DFT results

PET-OMAD-S (machine-learned potential) predicts that Ta4VC5 (R-3m) (remark: without LO-TO splitting) has a highest Γ-point phonon frequency of 691 cm⁻¹.
Experiment gives SnO2 (rutile, P42/mnm) a highest zone-centre phonon of 782 cm⁻¹ (single crystal, B2g, Raman active). GGA-PBE gives fluorite-type tin dioxide (Fm3̄m) (remark: without LO-TO splitting) a highest Γ-point phonon frequency of 495 cm⁻¹.
GGA-PBE gives C₃Si₂Ti (I4̄m2) ((001) in-plane biaxial strain of -1%) (remark: without LO-TO splitting) a highest Γ-point phonon frequency of 823 cm⁻¹.
MACE-MPA-0+D3(BJ) (machine-learned potential) gives wurtzite MgTe (P63mc) (-0.75% biaxial strain in the (0001) plane) (remark: without LO-TO splitting) a highest Γ-point phonon frequency of 261 cm⁻¹.